Relaxed structures from a DFT study of interstitial C at the Frank partial of vacancy type in Si (Fd-3m)

They can include metastable forms and reference structures, such as a clean host or a free molecule. Learned potentials proposed many of the starting structures, and made any amorphous part.

The defect in the dipole's cell (CSi616), relaxed in r2SCAN:
617
Lattice="21.269 -20.057 -2.2998 19.0102 20.057 1.6686 0 0 15.3992" pbc="T T T"
Si 34.046 -6.063 -0.576
Si 34.062 -3.673 -0.596
Si 36.289 -2.794 -0.612
Si 31.866 -7.061 -0.542
Si 29.659 -3.284 -0.546
Si 24.964 -1.223 -0.454
Si 22.996 -13.383 -0.357
Si 23.027 -11.031 -0.359
Si 29.712 -10.588 -0.438
Si 25.255 -10.159 -0.387
Si 25.285 -7.801 -0.383
Si 27.456 -6.77 -0.445
Si 27.488 -4.384 -0.421
Si 18.61 -1.141 -0.363
Si 18.44 -17.282 -0.337
Si 20.712 -16.525 -0.343
Si 20.741 -14.175 -0.339
Si 16.178 -13.335 -0.305
Si 16.194 -10.971 -0.295
Si 18.476 -10.35 -0.326
Si 18.493 -8.032 -0.331
Si 20.732 -7.307 -0.349
Si 14.02 -6.887 -0.292
Si 20.712 -5.004 -0.339
Si 14.037 -4.553 -0.326
Si 16.342 -4.173 -0.337
Si 22.908 -4.234 -0.345
Si 22.806 -1.953 -0.326
Si 11.759 -9.722 -0.2
Si 11.73 -7.332 -0.165
Si 24.895 1.053 -0.207
Si 7.361 -6.053 -0.089
Si 27.187 1.298 -0.059
Si 7.395 -3.635 -0.044
Si 9.665 -2.886 -0.048
Si 2.82 -0.377 0.043
Si 7.315 0.441 0.132
Si 9.551 -0.348 0.243
Si 30.718 0.296 1.132
Si 32.968 -0.454 1.21
Si 32.93 -2.892 1.329
Si 13.189 -1.373 1.278
Si 39.709 -0.381 1.312
Si 37.464 0.391 1.293
Si 30.737 -6.365 1.406
Si 30.777 -3.963 1.387
Si 15.469 -1.141 1.439
Si 30.604 2.874 1.362
Si 32.878 3.631 1.354
Si 32.913 6.056 1.401
Si 26.369 -13.252 1.543
Si 26.396 -10.875 1.534
Si 28.569 -9.861 1.488
Si 28.599 -7.466 1.48
Si 15.433 1.124 1.535
Si 28.552 7.346 1.475
Si 28.52 9.735 1.511
Si 21.863 -17.287 1.579
Si 24.121 -16.487 1.572
Si 17.316 -14.132 1.613
Si 24.142 -14.124 1.565
Si 19.594 -13.427 1.591
Si 19.622 -11.088 1.594
Si 21.876 -10.317 1.571
Si 15.109 -10.102 1.638
Si 21.897 -7.985 1.572
Si 15.108 -7.756 1.627
Si 17.398 -7.245 1.597
Si 24.124 -7.137 1.55
Si 17.417 -4.947 1.59
Si 24.126 -4.81 1.563
Si 19.635 -4.231 1.587
Si 26.324 -3.865 1.553
Si 12.97 -3.659 1.597
Si 19.657 -1.926 1.553
Si 26.072 -1.574 1.616
Si 21.811 -1.154 1.607
Si 17.541 1.944 1.606
Si 23.955 4.139 1.617
Si 26.245 4.556 1.576
Si 26.264 6.896 1.573
Si 21.787 8.036 1.644
Si 21.802 10.355 1.642
Si 24.081 10.985 1.601
Si 24.096 13.347 1.617
Si 12.835 -10.653 1.707
Si 21.727 1.143 1.654
Si 23.893 1.855 1.713
Si 17.36 4.223 1.676
Si 12.775 4.419 1.741
Si 19.559 5.002 1.658
Si 19.548 7.309 1.669
Si 14.992 7.803 1.714
Si 15.025 10.162 1.718
Si 17.252 11.04 1.684
Si 17.283 13.392 1.684
Si 19.538 14.184 1.66
Si 19.567 16.536 1.669
Si 21.838 17.297 1.657
Si 8.415 -6.999 1.82
Si 10.66 -6.372 1.784
Si 10.665 -3.952 1.835
Si 12.802 6.797 1.757
Si 10.569 10.594 1.776
Si 3.977 -3.543 1.905
Si 6.25 -2.8 1.898
Si 3.996 2.803 1.947
Si 10.694 3.146 1.937
Si 6.231 3.664 1.939
Si 6.24 6.059 1.915
Si 8.418 7.062 1.884
Si 6.198 -0.386 2.031
Si 27.703 0.108 1.988
Si 3.959 0.41 1.981
Si 10.572 0.677 2.225
Si 29.704 -0.706 3.004
Si 12.611 -0.128 3.146
Si 36.29 -2.795 3.239
Si 36.318 -0.4 3.203
Si 34.078 0.393 3.157
Si 31.873 -7.078 3.327
Si 34.044 -6.058 3.276
Si 34.06 -3.663 3.259
Si 29.6 -3.167 3.267
Si 34.025 2.809 3.268
Si 36.297 3.561 3.261
Si 29.62 3.962 3.32
Si 31.867 7.013 3.341
Si 29.708 -10.583 3.411
Si 27.476 -6.79 3.433
Si 16.484 -1.903 3.378
Si 29.623 6.386 3.375
Si 18.436 -17.281 3.513
Si 20.711 -16.526 3.506
Si 20.74 -14.175 3.512
Si 22.996 -13.384 3.494
Si 16.183 -13.328 3.547
Si 23.027 -11.032 3.492
Si 18.481 -10.345 3.524
Si 25.255 -10.156 3.465
Si 18.498 -8.026 3.519
Si 25.288 -7.797 3.469
Si 20.738 -7.3 3.502
Si 20.734 -4.994 3.507
Si 14.039 -4.549 3.524
Si 27.512 -4.416 3.458
Si 16.345 -4.171 3.514
Si 22.935 -4.218 3.499
Si 18.634 -1.144 3.474
Si 18.565 1.155 3.523
Si 14.219 1.58 3.451
Si 27.314 3.678 3.511
Si 25.178 7.77 3.505
Si 25.173 10.117 3.51
Si 27.447 10.669 3.452
Si 22.957 14.153 3.546
Si 16.199 -10.965 3.556
Si 11.762 -9.718 3.65
Si 14.023 -6.884 3.557
Si 22.777 -1.937 3.556
Si 24.888 -1.124 3.595
Si 20.71 1.927 3.574
Si 13.974 3.866 3.641
Si 20.656 4.233 3.574
Si 16.163 4.816 3.612
Si 22.879 4.928 3.55
Si 16.158 7.143 3.63
Si 22.895 7.233 3.551
Si 18.383 7.993 3.597
Si 18.403 10.326 3.602
Si 20.657 11.095 3.573
Si 13.915 13.253 3.646
Si 20.684 13.435 3.58
Si 16.14 14.132 3.615
Si 16.163 16.495 3.611
Si 18.419 17.298 3.599
Si 11.732 -7.329 3.684
Si 24.845 1.139 3.7
Si 11.667 7.491 3.696
Si 11.704 9.88 3.696
Si 13.885 10.878 3.652
Si 7.362 -6.051 3.76
Si 7.396 -3.633 3.805
Si 9.665 -2.884 3.802
Si 27.122 1.388 3.833
Si 9.558 6.328 3.808
Si 2.822 -0.378 3.897
Si 0.575 0.393 3.876
Si 7.367 2.879 3.867
Si 9.549 3.896 3.856
Si 7.315 0.442 3.982
Si 9.551 -0.346 4.093
Si 30.726 0.354 4.963
Si 13.21 -1.373 5.129
Si 32.964 -0.432 5.062
Si 37.451 0.391 5.142
Si 30.724 -6.322 5.242
Si 30.739 -3.892 5.203
Si 32.916 -2.87 5.175
Si 39.702 -0.381 5.16
Si 30.613 2.903 5.213
Si 32.885 3.647 5.211
Si 28.575 -9.87 5.348
Si 28.613 -7.481 5.348
Si 15.494 -1.141 5.29
Si 32.919 6.068 5.252
Si 28.555 7.351 5.322
Si 21.864 -17.287 5.427
Si 24.122 -16.487 5.421
Si 24.142 -14.123 5.416
Si 19.595 -13.425 5.442
Si 26.369 -13.25 5.395
Si 19.624 -11.085 5.445
Si 26.396 -10.873 5.386
Si 21.878 -10.314 5.421
Si 21.899 -7.982 5.423
Si 17.4 -7.244 5.447
Si 24.125 -7.131 5.402
Si 17.425 -4.946 5.438
Si 24.127 -4.803 5.419
Si 19.645 -4.228 5.435
Si 26.315 -3.848 5.401
Si 12.972 -3.657 5.447
Si 19.632 -1.923 5.422
Si 15.435 1.124 5.373
Si 17.542 1.941 5.438
Si 26.244 4.577 5.431
Si 26.263 6.912 5.423
Si 28.523 9.74 5.359
Si 24.075 11.002 5.431
Si 17.318 -14.129 5.464
Si 15.111 -10.098 5.488
Si 15.111 -7.753 5.477
Si 21.775 -1.151 5.482
Si 21.705 1.147 5.517
Si 17.361 4.219 5.522
Si 23.946 4.173 5.489
Si 19.558 5.001 5.502
Si 19.548 7.307 5.512
Si 21.791 8.018 5.484
Si 21.805 10.344 5.486
Si 17.252 11.039 5.535
Si 17.283 13.392 5.537
Si 24.092 13.358 5.457
Si 19.538 14.186 5.51
Si 19.567 16.536 5.521
Si 21.839 17.295 5.51
Si 12.838 -10.648 5.558
Si 10.663 -6.366 5.633
Si 26.07 -1.562 5.577
Si 23.85 1.901 5.613
Si 12.774 4.421 5.592
Si 12.801 6.799 5.61
Si 14.992 7.803 5.566
Si 15.025 10.162 5.571
Si 10.571 10.584 5.637
Si 8.419 -6.995 5.669
Si 10.666 -3.947 5.685
Si 6.251 -2.8 5.748
Si 8.415 7.066 5.732
Si 3.98 -3.548 5.758
Si 27.687 0.145 5.824
Si 3.962 0.41 5.833
Si 3.998 2.804 5.797
Si 10.692 3.15 5.788
Si 6.232 3.665 5.789
Si 6.24 6.06 5.766
Si 6.2 -0.386 5.882
Si 10.575 0.68 6.074
Si 29.695 -0.662 6.833
Si 12.618 -0.122 6.99
Si 34.07 0.399 7.016
Si 34.036 -6.047 7.126
Si 34.043 -3.652 7.108
Si 29.589 -3.129 7.114
Si 36.28 -2.791 7.09
Si 36.311 -0.397 7.057
Si 34.025 2.815 7.124
Si 36.298 3.563 7.114
Si 31.854 -7.042 7.172
Si 16.493 -1.902 7.243
Si 29.62 3.979 7.174
Si 29.624 6.398 7.227
Si 31.869 7.019 7.194
Si 22.997 -13.381 7.344
Si 23.029 -11.028 7.342
Si 29.706 -10.573 7.276
Si 25.256 -10.15 7.317
Si 25.29 -7.79 7.32
Si 27.477 -6.778 7.286
Si 27.511 -4.399 7.303
Si 14.234 1.58 7.3
Si 25.154 7.834 7.32
Si 25.162 10.162 7.342
Si 27.448 10.674 7.301
Si 18.442 -17.28 7.362
Si 20.714 -16.525 7.354
Si 20.741 -14.174 7.362
Si 16.184 -13.327 7.398
Si 16.2 -10.964 7.406
Si 18.482 -10.343 7.375
Si 18.5 -8.024 7.369
Si 20.74 -7.297 7.352
Si 14.025 -6.882 7.408
Si 20.736 -4.991 7.359
Si 14.042 -4.548 7.373
Si 16.347 -4.17 7.361
Si 22.936 -4.211 7.357
Si 22.773 -1.93 7.423
Si 18.644 -1.144 7.356
Si 18.53 1.154 7.372
Si 20.661 1.934 7.414
Si 27.309 3.703 7.359
Si 20.645 4.24 7.424
Si 22.867 4.937 7.423
Si 22.888 7.244 7.411
Si 18.388 7.99 7.446
Si 20.66 11.093 7.416
Si 20.686 13.434 7.426
Si 22.961 14.145 7.399
Si 11.764 -9.711 7.499
Si 11.734 -7.324 7.533
Si 13.977 3.864 7.489
Si 16.166 4.813 7.459
Si 16.163 7.14 7.478
Si 18.406 10.323 7.451
Si 13.883 10.882 7.504
Si 13.911 13.259 7.499
Si 16.138 14.133 7.467
Si 16.159 16.497 7.465
Si 18.417 17.298 7.45
Si 7.362 -6.052 7.611
Si 24.882 -1.12 7.551
Si 24.832 1.143 7.573
Si 11.667 7.491 7.552
Si 11.704 9.878 7.556
Si 7.396 -3.634 7.655
Si 9.666 -2.885 7.652
Si 2.82 -0.379 7.745
Si 0.571 0.393 7.723
Si 27.109 1.411 7.675
Si 7.367 2.881 7.718
Si 9.547 3.901 7.707
Si 9.554 6.337 7.661
Si 7.318 0.443 7.832
Si 9.553 -0.347 7.942
Si 30.708 0.367 8.829
Si 32.949 -0.427 8.92
Si 32.905 -2.863 9.033
Si 13.19 -1.37 8.973
Si 39.701 -0.381 9.009
Si 37.451 0.392 8.993
Si 30.711 -6.295 9.1
Si 30.712 -3.858 9.066
Si 15.469 -1.14 9.133
Si 30.61 2.909 9.066
Si 32.885 3.649 9.067
Si 32.919 6.07 9.104
Si 26.37 -13.246 9.245
Si 26.397 -10.866 9.238
Si 28.567 -9.843 9.21
Si 28.593 -7.438 9.222
Si 15.438 1.125 9.234
Si 26.195 4.725 9.187
Si 26.236 7.02 9.228
Si 28.552 7.355 9.177
Si 28.528 9.743 9.211
Si 21.863 -17.286 9.278
Si 24.121 -16.485 9.272
Si 17.317 -14.13 9.315
Si 24.142 -14.121 9.266
Si 19.595 -13.424 9.292
Si 19.625 -11.084 9.295
Si 21.88 -10.31 9.271
Si 15.11 -10.099 9.339
Si 21.903 -7.976 9.273
Si 15.111 -7.753 9.327
Si 17.401 -7.242 9.297
Si 24.129 -7.121 9.253
Si 17.421 -4.944 9.287
Si 24.135 -4.79 9.275
Si 19.641 -4.227 9.285
Si 26.327 -3.827 9.256
Si 12.97 -3.657 9.295
Si 19.674 -1.923 9.301
Si 21.649 1.147 9.349
Si 17.547 1.945 9.304
Si 21.785 8.039 9.335
Si 21.802 10.358 9.336
Si 24.08 10.99 9.296
Si 24.096 13.349 9.315
Si 12.835 -10.648 9.407
Si 21.832 -1.147 9.378
Si 17.358 4.223 9.374
Si 23.941 4.152 9.352
Si 12.778 4.415 9.44
Si 19.556 5.002 9.357
Si 19.548 7.309 9.366
Si 14.995 7.8 9.413
Si 15.028 10.16 9.418
Si 17.255 11.038 9.383
Si 17.285 13.391 9.384
Si 19.54 14.183 9.358
Si 19.569 16.535 9.369
Si 21.841 17.294 9.359
Si 8.417 -6.997 9.519
Si 10.662 -6.369 9.484
Si 10.666 -3.95 9.535
Si 26.083 -1.542 9.54
Si 23.79 1.863 9.471
Si 12.806 6.792 9.458
Si 10.563 10.607 9.485
Si 3.98 -3.548 9.608
Si 6.251 -2.801 9.598
Si 3.996 2.804 9.647
Si 10.694 3.147 9.636
Si 6.231 3.667 9.64
Si 6.24 6.063 9.618
Si 8.414 7.072 9.591
Si 6.199 -0.386 9.73
Si 27.676 0.202 9.669
Si 3.961 0.41 9.681
Si 10.573 0.679 9.924
Si 29.664 -0.606 10.736
Si 12.613 -0.124 10.842
Si 34.054 -3.662 10.947
Si 36.284 -2.792 10.935
Si 36.303 -0.397 10.905
Si 34.061 0.398 10.872
Si 31.867 -7.062 11.001
Si 34.043 -6.056 10.968
Si 29.561 -3.096 10.997
Si 34.032 2.814 10.976
Si 36.301 3.561 10.959
Si 29.598 3.953 11.029
Si 31.867 7.019 11.044
Si 29.713 -10.588 11.112
Si 16.462 -1.904 11.079
Si 27.251 3.933 11.078
Si 29.625 6.383 11.084
Si 18.437 -17.281 11.213
Si 20.711 -16.524 11.205
Si 20.742 -14.173 11.211
Si 22.997 -13.379 11.193
Si 16.181 -13.326 11.246
Si 23.03 -11.026 11.192
Si 18.483 -10.341 11.224
Si 25.257 -10.146 11.167
Si 18.502 -8.022 11.219
Si 25.289 -7.783 11.174
Si 20.741 -7.293 11.202
Si 27.454 -6.724 11.17
Si 20.73 -4.987 11.206
Si 14.038 -4.551 11.223
Si 27.454 -4.317 11.219
Si 16.343 -4.172 11.211
Si 22.929 -4.205 11.207
Si 18.605 -1.139 11.184
Si 18.548 1.161 11.237
Si 14.226 1.579 11.152
Si 26.836 1.721 11.185
Si 25.169 7.794 11.21
Si 25.17 10.133 11.216
Si 27.448 10.671 11.153
Si 16.201 -10.964 11.255
Si 14.021 -6.885 11.257
Si 22.889 -1.92 11.322
Si 20.69 1.934 11.294
Si 13.976 3.864 11.341
Si 20.646 4.239 11.279
Si 16.164 4.815 11.311
Si 22.86 4.965 11.258
Si 16.162 7.142 11.329
Si 22.886 7.263 11.255
Si 18.387 7.992 11.298
Si 18.406 10.325 11.302
Si 13.886 10.88 11.348
Si 20.66 11.096 11.271
Si 13.914 13.257 11.34
Si 20.686 13.435 11.278
Si 16.139 14.133 11.313
Si 22.961 14.146 11.251
Si 16.16 16.498 11.31
Si 18.417 17.298 11.297
Si 11.761 -9.719 11.35
Si 11.731 -7.33 11.384
Si 24.711 1.065 11.444
Si 11.669 7.489 11.394
Si 11.707 9.877 11.392
Si 7.362 -6.053 11.461
Si 7.396 -3.635 11.505
Si 9.665 -2.886 11.502
Si 9.56 6.327 11.507
Si 25.057 -1.194 11.648
Si 2.821 -0.379 11.594
Si 0.572 0.393 11.572
Si 7.367 2.878 11.566
Si 9.549 3.895 11.555
Si 7.316 0.441 11.681
Si 9.552 -0.347 11.792
Si 13.19 -1.371 12.827
Si 32.966 -0.461 12.783
Si 30.695 0.315 12.76
Si 37.451 0.39 12.839
Si 30.729 -6.336 12.926
Si 30.756 -3.915 12.88
Si 32.933 -2.892 12.878
Si 39.701 -0.381 12.857
Si 30.578 2.837 12.93
Si 32.874 3.644 12.9
Si 28.575 -9.872 13.042
Si 28.612 -7.481 13.04
Si 15.47 -1.141 12.987
Si 28.145 1.36 13.029
Si 32.919 6.066 12.953
Si 28.553 7.349 13.029
Si 21.862 -17.287 13.127
Si 24.12 -16.487 13.121
Si 24.142 -14.124 13.114
Si 19.594 -13.424 13.14
Si 26.37 -13.252 13.092
Si 19.625 -11.083 13.144
Si 26.397 -10.875 13.082
Si 21.88 -10.308 13.121
Si 21.903 -7.973 13.123
Si 17.395 -7.248 13.146
Si 24.132 -7.118 13.104
Si 17.416 -4.95 13.137
Si 24.121 -4.786 13.128
Si 19.633 -4.231 13.134
Si 12.969 -3.658 13.146
Si 19.613 -1.926 13.116
Si 15.433 1.124 13.083
Si 26.241 4.603 13.121
Si 26.258 6.93 13.134
Si 28.523 9.738 13.061
Si 17.316 -14.132 13.162
Si 15.104 -10.106 13.187
Si 15.105 -7.76 13.177
Si 26.223 -3.624 13.159
Si 21.755 -1.155 13.177
Si 21.699 1.148 13.236
Si 17.539 1.946 13.155
Si 17.358 4.224 13.226
Si 23.942 4.21 13.182
Si 19.557 5.004 13.209
Si 19.548 7.31 13.218
Si 21.787 8.035 13.191
Si 21.802 10.355 13.19
Si 17.254 11.039 13.233
Si 24.08 10.988 13.152
Si 24.096 13.348 13.167
Si 17.284 13.392 13.234
Si 19.539 14.184 13.209
Si 19.567 16.536 13.219
Si 21.84 17.294 13.209
Si 12.829 -10.66 13.258
Si 10.661 -6.371 13.334
C 25.957 -1.715 13.32
Si 23.832 1.944 13.342
Si 12.776 4.418 13.291
Si 12.804 6.796 13.306
Si 14.994 7.802 13.263
Si 15.027 10.162 13.267
Si 10.569 10.593 13.322
Si 8.417 -6.998 13.369
Si 10.665 -3.951 13.385
Si 6.251 -2.801 13.447
Si 8.418 7.062 13.432
Si 3.979 -3.549 13.458
Si 3.961 0.41 13.53
Si 3.996 2.804 13.496
Si 10.694 3.146 13.486
Si 6.232 3.664 13.488
Si 6.241 6.059 13.465
Si 6.199 -0.387 13.58
Si 27.485 -0.633 13.746
Si 10.572 0.679 13.775
Si 29.694 -0.879 14.627
Si 12.611 -0.124 14.695
Si 34.087 0.389 14.713
Si 36.324 -0.399 14.761
Si 34.025 2.808 14.809
Si 36.295 3.559 14.813
Si 16.466 -1.905 14.935
Si 29.615 3.949 14.873
Si 29.612 6.375 14.931
Si 31.859 7.004 14.892
Si 14.226 1.58 15.004
Si 27.304 3.64 15.037
Si 27.448 10.67 15.003
Si 18.541 1.158 15.085
Si 20.679 1.934 15.141
Si 20.653 4.24 15.128
Si 22.87 4.961 15.116
Si 22.887 7.259 15.114
Si 25.172 7.785 15.067
Si 18.386 7.992 15.149
Si 25.172 10.126 15.067
Si 20.659 11.095 15.122
Si 20.685 13.435 15.129
Si 22.961 14.145 15.101
Si 18.417 17.298 15.147
Si 13.975 3.865 15.191
Si 16.163 4.816 15.162
Si 16.161 7.143 15.18
Si 11.668 7.491 15.244
Si 11.705 9.88 15.242
Si 18.405 10.325 15.153
Si 13.885 10.88 15.198
Si 13.913 13.256 15.19
Si 16.139 14.133 15.162
Si 16.16 16.497 15.158
Si 0.571 0.393 15.421
Si 7.367 2.879 15.416
Si 9.548 3.895 15.405
Si 9.559 6.328 15.356
